{"formula": "lanthanum osmium oxide LaOsO₄", "sg": "C2/c", "xc": "r²SCAN", "total magnetic moment per atom [μB per atom]": 0.00}
{"formula": "monoclinic vanadium sesquioxide", "xc": "r2SCAN+U", "density [g/cm^3]": 4.91, "lab value": "V2O3 (corundum, R-3c): density 4.87 g/cm³ (given as specific gravity)"}
{"formula": "Ca2HfVO6", "sg": "P21/c", "xc": "r2SCAN+U", "E_f [eV per atom]": -3.32}
{"formula": "manganese rhenium oxide Mn₂ReO₆", "sg": "P3̄1m", "xc": "r²SCAN", "E_f [eV per atom]": -1.88}